HSE06 gives tetragonal ordered BeSe$_{0.5}$S$_{0.5}$ [I-42d] a magnetic moment of 0.00 Bohr magnetons per atom. r²SCAN, from the Fermi surface predicts that orthorhombic SnTaS$_3$ [Pnma] has a mean free-carrier plasma frequency ω$_{pl}$ of 2.19 eV. r²SCAN+rVV10 gives tetragonal Pb$_4$MgSe$_5$ [I4] a crystallographic density D$_x$ of 7.54 g cm⁻³, an energy relative to competing phases of 32 meV/atom and a cohesive energy of 3.57 eV atom⁻¹. r2SCAN predicts that Lu3BN [R-3m] has a volume of 17.3 A^3/atom. r2SCAN predicts that tetragonal NiPt$_3$S$_4$ [P4$_2$/m] has a volume of 16.6 A^3/atom. r2SCAN predicts that the (20-21) surface of Ta3C2N [P63/mmc] has a surface formation energy of 2.71 J m⁻². r2SCAN predicts that TlCuPTeSe2 [P21/c] has a shear modulus G of 8 GPa and a Young's modulus E of 22 GPa. r2SCAN predicts that orthorhombic Ag$_2$Pd$_3$O$_9$ [Cmmm] (remark: the magnetic order is undecided) has a maximum magnetic moment on an individual atom of 0.40 μ_B, a μ_0M_s of 0.05 T, an abs(P(E$_F$)) of 14 % and an energy advantage of parallel spin alignment over the best alternative arrangement of 1 meV per magnetic atom.